Simulation summary

## C7H8N4S (P21, #4)
MACE-MPA-0+D3(BJ) (machine-learned potential) results
E_form: -0.13 eV per atom

## AgYSrSe3 (Cmcm, #63)
MACE-MPA-0 (machine-learned potential) results
E_form: -1.52 eV per atom

## MgNb5O12 (C2)
r²SCAN results
E_form: -2.71 eV per atom

## PbCdSn2Te4 (P2/m)
r²SCAN results
E_form: -0.35 eV per atom

## Ga2Ag3Ti5 (P3m1, #156)
GGA-PBEsol results
E_form: -0.07 eV per atom

## C4H9NS3 (P212121, #19)
r²SCAN+D3(BJ) results
E_form: -0.13 eV per atom

## MoTi5 (P-3m1, #164)
r²SCAN+SOC results
E_form: 0.04 eV per atom

## Ga5As2Sb3 (I-4m2, #119)
r²SCAN-L results
remark: doubtful: it includes the strain energy of another functional's geometry
E_form: -0.27 eV per atom